TASK predicts that V_O near the Al2O3/In0.5Ga0.5As(110) interface (0.3 Å into the amorphous Al2O3 from interface 1, the upper (110) face of In0.5Ga0.5As against Al2O3, at a site bonded to 2 Al + 1 Ga) (remark: one site in one model; one charge is only metastable; includes a wider rearrangement of the stack; the carrier is trapped on other atoms nearby; not converged with the cell's size; the same calculation in HSE06 missed its lab check) has a thermodynamic charge-state transition energy (+1/0) from the valence band top of In0.5Ga0.5As of -0.21 eV.